DFT results

## C at the [1-210](20-21) STGB in hcp Ru (tilt axis [1-210], boundary plane (20-21)), one solute atom per 0.72 nm²
RPBE results
remark: the same calculation in r2SCAN missed its lab check
energy change on moving the solute from an interstitial site in bulk Ru to the most stable segregation site: -1.15 eV

## boron at the coincidence-lattice interface of ruthenium (0001) with the nitrogen-terminated (111) face of TiN, one solute atom per 1.01 nm², matched at 16:13 surface cells, rotated by 13.9°, TiN strained by 0.3% and 0.3%
r2SCAN meta-GGA results
remark: not checked against measurements; an idealized interface, with no sites tried inside the TiN
energy change on moving the solute from an interstitial site in bulk Ru to the most stable segregation site: -0.70 eV